Simulation summary

Task: estimate the HSE06 result for a (10-10) slab of AlZn2PdY4 (around 7 Å thick, {211} surface in the parent cubic setting).
Answer: computed band gap E_g 0.00 eV